{"formula": "free-standing monolayer WS2 (2H) under 2% biaxial compression", "xc": "rev-vdW-DF2", "remark": "such values missed their lab check", "VBM relative to the vacuum level [eV]": -5.84}
{"formula": "β-Si3N4(10-10) with 4.5 NH2 and 4.5 NH per nm²", "xc": "r²SCAN+rVV10", "remark": "a thin slab's edges, which may be those of its other face", "valence band maximum relative to vacuum [eV]": -4.80}
{"formula": "free-standing monolayer SnO", "xc": "HSE06", "remark": "such values missed their lab check", "VBM relative to the vacuum level [eV]": -6.10}
{"formula": "free-standing monolayer PdS2 (pentagonal)", "xc": "r²SCAN+rVV10+SOC", "remark": "such values missed their lab check", "VBM relative to the vacuum level [eV]": -5.75}
{"formula": "AlN(0001), with NH2 on three in four of the top Al atoms and NH3 on the rest", "xc": "r²SCAN+rVV10", "remark": "the slab has an unscreened polarization field; a thin slab's edges, which may be those of its other face", "valence band maximum relative to vacuum [eV]": -5.17}
{"formula": "hydroxylated monoclinic ZrO2(001), with 7.5 bridging OH per nm²", "xc": "r²SCAN+rVV10", "remark": "a thin slab's edges, which may be those of its other face", "valence band maximum relative to vacuum [eV]": -7.09, "CBM vs. vacuum [eV]": -2.69}
{"formula": "free-standing monolayer WSe2 (2H) under 4% biaxial tension", "xc": "dielectric-dependent range-separated hybrid r²SCAN", "remark": "such values missed their lab check", "VBM relative to the vacuum level [eV]": -5.85}
{"formula": "GaN(10-10), with one NH2 on each top Ga and one H on each top N", "xc": "HSE06//r²SCAN+rVV10", "remark": "a thin slab's edges, which may be those of its other face", "valence band maximum relative to vacuum [eV]": -5.70, "CBM vs. vacuum [eV]": -2.13}
{"formula": "bare Si(100), with buckled dimers (p(2×2))", "xc": "r²SCAN+rVV10", "remark": "a thin slab's edges, which may be those of its other face", "valence band maximum relative to the vacuum level [eV]": -5.36, "conduction band minimum relative to the vacuum level [eV]": -4.98}
{"formula": "free-standing monolayer arsenene (buckled honeycomb)", "xc": "dielectric-dependent range-separated hybrid r²SCAN", "remark": "such values missed their lab check", "VBM relative to the vacuum level [eV]": -6.29}
{"formula": "chlorinated monoclinic HfO2(-111), with 2.3 terminal Cl and 6.9 bridging Cl per nm²", "xc": "r²SCAN+rVV10", "remark": "a thin slab's edges, which may be those of its other face", "valence band maximum relative to vacuum [eV]": -7.85, "CBM vs. vacuum [eV]": -4.40}
{"formula": "bare β-Ga2O3(010)", "xc": "HSE06//r²SCAN+rVV10", "remark": "the surface is metastable, as it has a lower form; a thin slab's edges, which may be those of its other face", "valence band maximum relative to vacuum [eV]": -7.19, "CBM vs. vacuum [eV]": -4.08}
{"formula": "α-cristobalite SiO2(101) with 4.9 NH2 per nm²", "xc": "r²SCAN+rVV10", "remark": "the surface is metastable, as it has a lower form; a thin slab's edges, which may be those of its other face", "valence band maximum relative to vacuum [eV]": -5.94}
{"formula": "free-standing monolayer MoS2 (2H) under 4% biaxial tension", "xc": "r²SCAN+rVV10+SOC", "remark": "such values missed their lab check", "VBM relative to the vacuum level [eV]": -5.90}